First-principles data

Task: estimate the DFT (r2SCAN) result for Cs5Rb3F8 (R-3m).
Answer: electron effective mass 0.45 m_e

Q: What does DFT (r2SCAN) give for BaSr₂IrO₅ (Immm)?
A: The electron effective mass is 1.50 m_e.

Task: estimate the DFT (r2SCAN) result for Nd₃CoAlS₇ (P6₃).
Answer: electron effective mass 10.00 m_e

Q: What does r²SCAN+rVV10 give for GeHF₅ (Cc)?
A: The electron effective mass is 0.81 m_e.